Simulation summary

CaZrF6 in C2/m
functional: mBEEF
cell volume per atom: 19.7 Å³ per atom